Simulation summary

Cl-terminated Si(001)-(2×1) under +1.5% biaxial strain, reaction H2(g) + Cl* → H* + HCl(g) (exchange with a surface group; the two bonds swap partners) at a surface Si atom, 2.44 nm² supercell by RPBE//r2SCAN+rVV10 (remark: not checked against measurements) → adsorption energy before reaction (negative if bound) 0.01 eV, reaction energy (from the separated reactants to the separated products) 0.52 eV, reaction energy (from the separated reactants to the adsorbed products, before desorption) 0.56 eV, desorption energy of the gaseous product -0.05 eV
gas-phase dissociation ZnCl(hfac)⁻ → ZnCl + hfac⁻, hfac: hexafluoroacetylacetonato by ωB97M-V//ωB97X-D3(BJ) (remark: not checked against measurements) → dissociation energy at 0 K 2.48 eV
dissociation of adsorbed SiF₄ into adsorbed SiF₃ and F on Ru(0001) by rev-vdW-DF2 (remark: this method missed its lab check; DFT didn't follow the whole path) → activation barrier from the adsorbed reactant 0.63 eV, energy of the transition state relative to the gas-phase reactant 0.42 eV
otherwise hydrogen-terminated 4H-SiC(0001) surface with steps one bilayer high, reaction SiCl2(g) + CH3* → CH2(SiHCl2)* (insertion in a surface bond) at a surface C atom at a step's edge, H on an adjacent C, 2.62 nm² surface cell by RPBE//r2SCAN+rVV10 (remark: not checked against measurements) → adsorption energy before reaction (negative if bound) 0.09 eV, reaction energy (from the separated reactants to the product) -0.72 eV
single Ru atom on freestanding monolayer h-BN with one B vacancy, at the relaxed adatom position by r2SCAN+rVV10 (remark: this method missed its lab check) → distance from the sheet's mid-plane 1.27 Å
Si occupying one C site near the interface between (11-20)-oriented 4H-SiC and its SiO₂ overlayer, on the 4H-SiC side, 2.0 Å from interface 2, site with 4 Si nearest neighbors by HSE06 (remark: one site in one model; a metastable level; includes a wider rearrangement of the stack; not converged with the cell's size; its depth differs with its charge; this method missed its lab check; includes rebonding) → vertical level above valence band of 4H-SiC (charge +2 to +1) 2.47 eV, relaxation energy after the vertical transition (charge +2 to +1) 1.16 eV, vertical level above valence band of 4H-SiC (charge +1 to +2) 0.07 eV, relaxation energy after the vertical transition (charge +1 to +2) 1.24 eV, mass-weighted displacement ΔQ between the charge states (+2/+1) 22.3 amu^½ Å
wurtzite AlN with 8.33% Ca and 8.33% Ge on the cation sublattice, zero stress, one Al₄₀Ca₄Ge₄N₄₈ special quasirandom structure (SQS) by r2SCAN → static permittivity perpendicular to c (at fixed strain) 8.44, static permittivity along c (at fixed strain) 9.92
cleavage of the TaBr–Br bond in gas-phase TaBr₂ by ωB97M-V//ωB97X-D3(BJ) (remark: not checked against measurements; includes a large, rough spin-orbit shift; a ground state's spin is unsure) → bond dissociation energy at 0 K 4.20 eV
reaction SiH3N(CH3)2* → SiH2N(CH3)2* + H* on Ni-terminated δ-Ni2Si(100) (axes b < a < c) precovered with 1.3 iPr-amd per nm², 1.57 nm² cell, iPr-amd: N,N'-diisopropylacetamidinate by RPBE//rev-vdW-DF2 (remark: the layer rearranges into a higher form than its reference, and a lower one may exist; the clean surface's cell may differ in width) → energy of the transition state less that on the clean surface, both relative to the gas 0.97 eV
Si(001)–Si₂N₂O interface, N atom (bonded to 3 Si at 1.77 to 1.83 Å; 0.1 Å into the Si from the interface) in a stack by PBEsol ΔSCF on HSE06 geometries (remark: atoms' shifts narrowly missed their lab check; one small model of the interface; includes this model's interface dipole) → core-level N 1s binding-energy shift (relative to the mean line inside the amorphous Si2N2O) -0.09 eV, initial-state part of the N 1s shift (relative to the mean line inside the amorphous Si2N2O) 0.74 eV, final-state (screening) part of the N 1s shift (relative to the mean line inside the amorphous Si2N2O) -0.83 eV
hexafluoroacetylacetone (enol) adsorbed on bare rutile TiO2(110), coverage 0.87 per nm², intact by r2SCAN+rVV10 (remark: at best metastable, as a reacted form is lower in r2SCAN+rVV10) → shortest bond from adsorbate F to surface Ti 2.35 Å, shortest bond from adsorbate O to surface Ti 1.85 Å, shortest bond from adsorbate C to surface O 1.43 Å, shortest hydrogen bond (O-H···O, from the adsorbate's H to the acceptor) 1.75 Å, largest change in C-C bond length on adsorption 0.140 Å, largest change in C-O bond length on adsorption 0.090 Å
orthorhombic nickel monosilicide (Pnma), Au on the Si site, chemical potentials bounded by the elemental phases or spontaneous vacancy formation, competing compounds not considered by RPBE on r2SCAN geometries (remark: not checked against measurements) → solution energy (Ni-rich, Au from bulk Au) 0.50 eV, solution energy (Si-rich, Au from bulk Au) 1.42 eV
In-Ga-Zn oxide (amorphous, 2:2:1 metal atomic ratio), O atom (bonded to 2 In and 1 Ga; 3.92 Å from the defect) at interstitial H (charge +1; as a hydroxyl; nearest metals Zn at 2.3 Å, In at 2.5 Å, Zn at 2.6 Å, In at 2.6 Å and In at 2.8 Å) by r2SCAN (remark: such values missed their lab check; a learned potential made the glass) → quadrupole coupling C_Q of ¹⁷O 5.86 MHz, field-gradient asymmetry η 0.21
interstitial H in the SiO₂/Si(110) interface region, 7.5 Å into the Si from interface 2, bonded to 2 Si at charge +1, bonded to 1 Si at charge -1, Fermi level at the VBM of Si, against H2 molecules by HISS (remark: one site in one model; not checked against measurements) → formation energy (charge +1) 0.70 eV, formation energy (charge 0) 1.94 eV, formation energy (charge -1) 2.83 eV
aqueous-phase reaction of HF with Si(SiH₃)F₂-SiH₃ (Si cluster model) that breaks the Si-Si bond, extra explicit waters: 4, etchant: 1 M, mechanism: associative by ωB97M-V/SMD//B3LYP-D4 (remark: this method missed its lab check) → Gibbs energy barrier at 25 °C (largest rise from the reactants or any minimum reached first) 64.0 kJ/mol, log10 of the Eyring rate per bond in s⁻¹ (25 °C, 1 mol/L of etchant) 1.6, log10 of the second-order Eyring rate constant per bond in L mol⁻¹ s⁻¹ (25 °C, dilute limit) 1.6
amorphous SiO2 with 4.1 OH per nm², reaction O-[C8H11O2Si]* + Ru(EtCp)2 → O-Ru(EtCp)* + [C8H11O2Si]EtCp (Ru(EtCp)2 = bis(ethylcyclopentadienyl)ruthenium) at a full inhibitor layer of trimethoxy(phenyl)silane (bound by SiPh(OMe)3 + H* → SiC8H11O2* + CH4O; 2.1 per nm²), less one molecule per cell,, 1.45 nm² cell by HSE06-D3(BJ)//r2SCAN+rVV10 (remark: not checked against measurements; one patch of a glass that a learned potential made; the reference layer relaxed to a lower form; the slab has a lower form) → reaction energy (from the separated reactants to the adsorbed products) 3.30 eV, reaction energy (from the separated reactants to the separated products) 3.82 eV